DFT results

According to r2SCAN+rVV10, Hf0.5Zr0.5O2 in the tetragonal P42/nmc structure with Ta replacing 12.5% of the cations and N replacing 6.25% of the anions (fully relaxed Hf14Zr14Ta4O60N4 supercell, one special quasi-random structure) (remark: the tetragonal cell is distorted, and is tetragonal only on average; the atoms moved further after the cell was relaxed, which leaves some stress) has an average Z*_Born(Ta) of 5.99 e, an average Z*_Born(Hf) of 5.33 e, an average Z*_Born(Zr) of 5.44 e, an average Z*_Born(O) of -2.70 e and an average Z*_Born(N) of -3.19 e.